Computed values

AlInS<sub>3</sub> (Cmc2<sub>1</sub>, no. 36) by r2SCAN and r2SCAN+rVV10 (remark: signs depend on the cell's orientation) → bare electronic contribution to r<sub>33</sub> -0.32 pm/V
Al5O3N3 (Pmm2) by r2SCAN (remark: signs depend on the cell's orientation) → bare electronic contribution to r<sub>13</sub> 0.06 pm/V, bare electronic contribution to r<sub>23</sub> -0.03 pm/V, bare electronic contribution to r<sub>51</sub> 0.06 pm/V, bare electronic contribution to r<sub>42</sub> -0.03 pm/V
ordered Sc<sub>0.25</sub>Al<sub>0.75</sub>N (Cm, no. 8) by r2SCAN (remark: signs depend on the cell's orientation) → bare electronic contribution to r<sub>33</sub> -0.02 pm/V
Al<sub>7</sub>YN<sub>8</sub> (Cm, no. 8) by r2SCAN (remark: signs depend on the cell's orientation) → bare electronic contribution to r<sub>11</sub> -0.01 pm/V
ZnGaAlF6 (P312) by r2SCAN (remark: signs depend on the cell's orientation) → bare electronic contribution to r<sub>41</sub> 0.00 pm/V, bare electronic contribution to r<sub>22</sub> -0.17 pm/V
AlInCaF<sub>6</sub> (P312, no. 149) by r2SCAN (remark: signs depend on the cell's orientation) → bare electronic contribution to r<sub>22</sub> -0.59 pm/V, bare electronic contribution to r<sub>41</sub> 0.00 pm/V
CuAu-ordered Ga<sub>0.5</sub>Al<sub>0.5</sub>N by r2SCAN (remark: signs depend on the cell's orientation) → bare electronic contribution to r<sub>51</sub> 0.40 pm/V, bare electronic contribution to r<sub>13</sub> 0.40 pm/V